formula & space group & system & functional & frequency of the lowest Γ-point optical mode (negative values denote imaginary frequencies) [1/cm] & average electronic part of the relative permittivity & direction-averaged n(0) & experiment \\
\hline
2H-SiC & P63mc, #186 & +2.25% [11-20]/[1-100] shear strain & PBEsol & 251.4 & 7.151 & 2.674 & unstrained SiC (2H, P63mc): electronic permittivity = 6.84 (along c), refractive index = 2.6686 (at 500 nm) \\